Simulation summary

Task: estimate the r²SCAN+rVV10 and r²SCAN result for Pb(AsF6)F [P-1].
Answer: αe 7.72, dimensionless Fröhlich hole–phonon coupling constant 14.8 and average longitudinal optical (LO) phonon energy 30 meV